Computed values

We ran PBEsol on the (110) facet of Ti5Fe4Rh (P4/mmm) (8.3 Å slab) and found that its surface energy is 2.6 J/m².
When MgCrF6 (P312) is calculated with HSE06, the calculated band gap is 2.9 eV.
When a neutral Tl interstitial in Tl3SCl (C2/m) (30-atom cell) is calculated with rVV10, the calculated widest gap near the Fermi level is 0.335 eV and the calculated gap between filled and empty levels is 0.000 eV.
When CsHg (P-1) is calculated with HSE12s+SOC, the density of states within about 0.4 eV of the Fermi level is 0.638 states/eV per atom.
When Mg substituting for Ir in D019 WIr3 (P63/mmc) (1 in 18) is calculated with PBEsol, the density of states within about 0.4 eV of the Fermi level is 0.566 states/eV per atom.
When neutral interstitial arsenic (As_i) in Sr2AsCl (R-3m) (28-atom supercell) is calculated with HSE06, the calculated widest gap near the Fermi level is 1.343 eV, the calculated gap between filled and empty levels is 0.533 eV, the net spin moment of the cell is 1 μB and the largest spin moment on one atom is 0.206 μB.
We ran LDA on a sheet of VSn2Se6 (R-3) (1 layer) (remark: doubtful) and found that its work function is 6.0 eV.
We ran HISS on the (100) facet of TlSe-type InGaTe2 (16.5 Å slab) (remark: doubtful: it includes the strain energy of another functional's geometry) and found that its surface energy is 0.2 J/m².
We ran r2SCAN on Al5Se8 (F-43m) and found that its calculated band gap is 0.0 eV.
When InGaAlN2P (C2) is calculated with r2SCAN, the mean distance from Ga to its 4 nearest neighbours is 2.070 Å and the mean distance from In to its 4 nearest neighbours is 2.259 Å.
We ran LDA (VWN) on the neutral carbon interstitial (C_i) in NiAg2Cu5 (Pmmm) (32-atom supercell) and found that its density of states within about 0.4 eV of the Fermi level is 0.373 states/eV per atom.
When the (010) facet of Ba2Au2Sn (Immm) (9.6 Å slab) is calculated with HSE06 (remark: doubtful: it includes the strain energy of another functional's geometry), the surface energy is 0.4 J/m².
We ran r2SCAN on the (001) surface of RhCo (C2/m) (4.3 Å film) and found that its net moment is 1.7 μB per atom.
When a neutral cesium vacancy defect (v_Cs) in CsPS3 (Immm) (40-atom supercell, referenced to the pure elements) is calculated with MACE-MPA-0 (machine-learned potential), the defect formation energy is 3.0 eV.
When hexagonal Sb2Te (P-3m1) is calculated with r2SCAN+rVV10 (remark: doubtful), the density of states within about 0.4 eV of the Fermi level is 0.147 states/eV per atom.
We ran HISS on the (001) facet of Ta6Mo5Co (Immm) (20.2 Å slab) and found that its calculated band gap is 0.0 eV.
We ran TPSS on Sc3Ti3FeSb2 (P-62m) and found that its energy of formation is -0.5 eV per atom.
When the (10-10) facet of Hf2NbC3 (P-3m1) (5.6 Å slab) is calculated with r2SCAN, the work function is 3.6 eV.
We ran HSE06+D3(BJ) on a neutral Br vacancy in PH4Br (P4/nmm) (48-atom cell) and found that its calculated widest gap near the Fermi level is 3.869 eV, its calculated gap between filled and empty levels is 0.392 eV, its net spin moment of the cell is 1 μB and its largest spin moment on one atom is 0.026 μB.
We ran r2SCAN+SOC on neutral interstitial vanadium in Ta2VO6 (P-31m) (27-atom supercell) and found that its net spin moment of the cell is 9.998 μB, its largest spin moment on one atom is 2.434 μB and its largest orbital moment on one atom, in size is 0.043 μB.
When the (110) facet of SrLaAuGe (F-43m) (7.9 Å slab) is calculated with HISS+SOC (remark: doubtful: it includes the strain energy of another functional's geometry), the surface energy is 0.7 J/m².
When the (11-20) surface of B4PAs2Sb (R3m) (6.8 Å film) is calculated with r2SCAN+rVV10, the surface energy is 1.5 J/m².
We ran MS0 on the (110) facet of CsRbBr2F2 (I4mm) (11.8 Å slab) and found that its ionization potential is 6.1 eV.
We ran LDA on a (110) surface slab of PtZnIn (thickness ≈ 11 Å, Al substituted for the outermost In) (remark: doubtful: the k-mesh, or the interpolation on it, may be too coarse) and found that its work function is 4.3 eV.